First-principles data

r2SCAN+rVV10 gives Pb9TiO11 (P4) a G of 20 GPa and an elastic modulus of 49 GPa. r2SCAN gives CaRe8Ru47 (P-6m2) a G of 192 GPa and an elastic modulus of 481 GPa. r2SCAN gives Ti4Au8N3 (P-3m1) a G of 50 GPa and an elastic modulus of 137 GPa. r2SCAN predicts that Y6Ti17O43 (F-43m) has a G of 66 GPa and an elastic modulus of 175 GPa. r2SCAN predicts that Sm5Pt2Pb (I4/mcm) has a G of 20 GPa and an elastic modulus of 54 GPa. r2SCAN+rVV10 gives ScInSe2 (R3m) a G of 26 GPa and an elastic modulus of 66 GPa. PBEsol gives CaPd5Te2 (I4/mmm) a G of 29 GPa and an elastic modulus of 75 GPa. r2SCAN+rVV10 predicts that chalcopyrite LiGaTe2 (I-42d) has a G of 14 GPa and an elastic modulus of 37 GPa. r2SCAN+rVV10 gives NaSbTe2 (Fd-3m) a G of 21 GPa and an elastic modulus of 52 GPa. r2SCAN predicts that Ge3SiO8 (Cmmm) has a G of 165 GPa and an elastic modulus of 410 GPa. r2SCAN+rVV10 gives VSbO5 (P21/c) a G of 80 GPa and an elastic modulus of 203 GPa. r2SCAN predicts that TaNb2O6 (P42/mnm) has a G of 106 GPa and an elastic modulus of 277 GPa. r2SCAN gives Sc2CS (P63/mmc) a G of 99 GPa and an elastic modulus of 238 GPa. r2SCAN gives reidite (ZrSiO4) (I41/a) a G of 115 GPa and an elastic modulus of 298 GPa. In the lab, ZrSiO4 (zircon, I41/amd) shows a shear modulus of 108.92 GPa (single crystal, 298 K, Hill average from single-crystal elastic constants, ultrasonic pulse) and a Young's modulus of 195 GPa (298 K). PBEsol gives BiCu2O4 (I41/a) a G of 42 GPa and an elastic modulus of 116 GPa. r2SCAN predicts that Sc9Ti2Ta2C11 (P-1) has a G of 112 GPa and an elastic modulus of 265 GPa.